{"formula": "double perovskite Ba₂YIrO₆", "xc": "r²SCAN", "total magnetic moment per atom [μ_B/atom]": 0.20}